Computed values

Compound & System & Theory & Remark & Result \\
\hline
hydroxylated monoclinic HfO$_2$($\bar{1}$11) surface (2.3 terminal OH/nm², 2.3 bridging OH/nm²) & C atom (in C2H5Zn; bonded to 3 H and C) of the adsorbed product of the step O-H* + ZnEt2 → O-ZnEt* + C2H6, coverage = 0.76/nm2 & r²SCAN on r²SCAN+rVV10 geometries & the product may have lower forms & Bader atomic charge q(C) in the electronic ground state 0.04 e; Bader charge of C with the core hole (hole charge included) -1.09 e; adsorbate Bader electron gain in the core-hole state (overstates charge transfer) 0.13 \\
bare TiN(100) & C atom (bonded to O and W; one of 5 alike) of intact adsorbed W(CO)6, coverage 0.86 per nm² & r²SCAN on r²SCAN+rVV10 geometries & - & Bader atomic charge q(C) in the electronic ground state 0.91 e; initial-state ΔBE(C 1s) range across like atoms (max − min) 0.21 eV \\